DFT results

We ran PET-OMat-S (machine-learned potential) on Pd4GeSi3 [Pm, no. 6] and found that its bulk elastic modulus is 137 GPa.

We ran PET-OMat-S+D3(BJ) (machine-learned potential) on Ga4In4AsP3Sb4 [P3m1, no. 156] and found that its bulk elastic modulus is 55 GPa.

When Na3Ba2SrP3 [Amm2] is calculated with PBEsol, the bulk elastic modulus is 38 GPa.

When In4B2As5P [P1, no. 1] is calculated with PET-OMAD-S (machine-learned potential), the bulk elastic modulus is 71 GPa.

When Ni4AgCuSn2 [P4/mmm, no. 123] is calculated with LDA, the bulk elastic modulus is 182 GPa.

We ran PET-MAD-S 1.6 (machine-learned potential) on In2GaSb2Bi [Imm2, no. 44] and found that its bulk elastic modulus is 40 GPa.

When Ti3Pt3Ge2Si [P3m1] is calculated with PET-OMat-S (machine-learned potential), the bulk elastic modulus is 159 GPa.

When HfZrSi2SeS [Imm2, no. 44] is calculated with PET-OMAD-S (machine-learned potential), the bulk elastic modulus is 123 GPa.

We ran PBEsol on gadolinium orthogallate [C2/m, no. 12] and found that its bulk elastic modulus is 144 GPa.

When AlIn2GaO6 [R3, no. 146] is calculated with MACE-MPA-0+D3(BJ) (machine-learned potential), the bulk elastic modulus is 174 GPa.

We ran PET-OMAD-S (machine-learned potential) on Sn2GeSeTe2 [P3m1] and found that its bulk elastic modulus is 38 GPa.

We ran PBE on Li2ScBiS4 [C2/m] and found that its bulk elastic modulus is 43 GPa.

When GeHf2N4 [Pm, no. 6] is calculated with PET-OMAD-S (machine-learned potential), the bulk elastic modulus is 133 GPa.

We ran r²SCAN on Ga3AlIn2N6 [P31m, no. 157] and found that its bulk elastic modulus is 176 GPa.

When In3Al2As2Sb3 [R3m, no. 160] is calculated with PET-MAD-S 1.6 (machine-learned potential), the bulk elastic modulus is 50 GPa.

When MgZn3Si4O12 [C2, no. 5] is calculated with MACE-MPA-0 (machine-learned potential), the bulk elastic modulus is 80 GPa.

When CsRbAg2F6 [I422] is calculated with PET-MAD-S 1.6 (machine-learned potential) (remark: doubtful), the bulk elastic modulus is 65 GPa.

We ran PBE+D3(BJ) on MgCd2Cl6 [P-31m, no. 162] and found that its bulk elastic modulus is 21 GPa.

We ran GFN1-xTB (tight binding) on In5Al3P7As [Cm] and found that its bulk elastic modulus is 68 GPa.

When KY2AgO4 [C2/m, no. 12] is calculated with PBEsol, the bulk elastic modulus is 98 GPa.

We ran PET-OMat-S (machine-learned potential) on L12 Fe3Ni and found that its bulk elastic modulus is 105 GPa.

When InGaAl2As2Sb2 [Pm, no. 6] is calculated with PBE, the bulk elastic modulus is 49 GPa.

We ran EAM (force field) on Co4Ni3Cu5 [Pmm2] and found that its bulk elastic modulus is 144 GPa.

When Mg2Ge2As3P [C2, no. 5] is calculated with SevenNet-0 (machine-learned potential), the bulk elastic modulus is 52 GPa.